Li<sub>2</sub>Ni<sub>23</sub>O<sub>24</sub> (P2/m, No. 10)
functional: r²SCAN+U
formation energy: -1.25 eV per atom